With DFT-LDA, we obtain for a phosphorus substitutional on tellurium in cubic K3SbTe4 in I-43m, cubic (site fraction 1/16) a net spin moment of the cell of 0.999 μB and a largest spin moment on one atom of 0.684 μB.

With DFT (PBE), we obtain for a niobium substitutional on zirconium (4-fold site) in tetragonal Zr3GeO8 in I-42m, tetragonal (site fraction 1/6) a net spin moment of the cell of 1 μB.

Calculations on a vanadium substitutional on titanium (site 2 of 2) in orthorhombic La2Ti2O7 in Cmc21, orthorhombic (site fraction 1/8) with DFT (r2SCAN) yield a net spin moment of the cell of 1 μB.

Calculations on a cadmium substitutional on lithium in rocksalt LiF (site fraction 1/16) with DFT (PBE) yield a net spin moment of the cell of 0.981 μB and a largest spin moment on one atom of 0.240 μB.

With DFT (PBEsol), we obtain for a neutral vacancy on the yttrium sublattice (site 1 of 2) in monoclinic Y3Sc2InN6 in P2/m, monoclinic (24-atom supercell) (remark: doubtful) a net spin moment of the cell of 0.454 μB and a largest spin moment on one atom of 0.216 μB.

With PW91, we obtain for Ag substituting for Mg in MgZn3O4 in P3m1 (1 in 4) a net spin moment of the cell of 1 μB and a largest spin moment on one atom of 0.304 μB.

Calculations on a nitrogen substitutional on oxygen (site 2 of 3) in moganite (SiO2) in C2/c, monoclinic (x_N = 8.33%) with SCAN yield a net spin moment of the cell of 1 μB and a largest spin moment on one atom of 0.594 μB.

With DFT (PBE), we obtain for a neutral vacancy on the lithium sublattice (site 2 of 2) in rhombohedral Li2TaNbO6 in R3, rhombohedral (40-atom supercell) a net spin moment of the cell of 1 μB and a largest spin moment on one atom of 0.078 μB.

With DFT (r2SCAN), we obtain for a bismuth substitutional on tin in orthorhombic SnSiO4 in Cmmm, orthorhombic (site fraction 1/8) (remark: doubtful) a net spin moment of the cell of 0.999 μB.

With revTPSS, we obtain for a neutral vacancy on the phosphorus sublattice (site 1 of 3) in monoclinic Al4P3As in Pm, monoclinic (32-atom supercell) a net spin moment of the cell of 0.999 μB and a largest spin moment on one atom of 0.084 μB.

With B3LYP, we obtain for a phosphorus substitutional on oxygen (site 1 of 3) in orthorhombic KLaTi2O6 in Amm2, orthorhombic (x_P = 8.33%) (remark: doubtful) a net spin moment of the cell of 0.500 μB and a largest spin moment on one atom of 0.186 μB.

Calculations on a neutral Pb-on-Se antisite in Pb2SSe in P4/nmm (32-atom cell) with SCAN (remark: doubtful) yield a net spin moment of the cell of 0.002 μB.

Calculations on a carbon substitutional on nitrogen (site 2 of 6) in trigonal GaAl2N3 in P3m1, trigonal (x_C = 16.7%) with DFT (PBE) (remark: doubtful) yield a net spin moment of the cell of 0.210 μB and a largest spin moment on one atom of 0.116 μB.

Calculations on neutral silicon on the iron site in naquite (FeSi) (32-atom supercell) with r2SCAN+rVV10 (remark: doubtful: the moment doesn't fit the electron count, so bands are partly filled on this k-mesh) yield a net spin moment of the cell of 9.848 μB and a largest spin moment on one atom of 1.269 μB.

Calculations on an indium substitutional on germanium (site 2 of 4) in triclinic Si2GeN4 in P1, triclinic (site fraction 1/4) with DFT (r2SCAN) yield a net spin moment of the cell of 1 μB and a largest spin moment on one atom of 0.232 μB.

With DFT (PBEsol), we obtain for a neutral vacancy on the boron sublattice in zincblende BP in F-43m, cubic (54-atom supercell) (remark: doubtful) a net spin moment of the cell of 0.000 μB and a largest spin moment on one atom of 0.000 μB.